crystal	system	theory	remark	penetration barrier through the adlayer, relative to the gas-phase molecule [eV]
N2O on Ir(111) in the presence of preadsorbed acac (3.1 ligands/nm²)	1.61 nm² cell, acac: acetylacetonate	RPBE//rev-vdW-DF2	the layer has a lower arrangement that the search missed; the search may have missed a lower arrangement of the layer; a rough estimate, and no saddle	1.00
Al(CH3)3 adsorbed on the Al-terminated (110) face of Al3Ti after preadsorption of 3.6 CH3CH(CH3)O species per nm²	lateral cell area: 1.4 nm²	rev-vdW-DF2	a rough estimate, and no saddle	0.19
SiH3CH3 on the Si-terminated (110) surface of Mo3Si precovered with 7.4 Br/nm²	lateral cell area: 1.35 nm²	optB88-vdW//rev-vdW-DF2	a rough estimate, and no saddle	0.69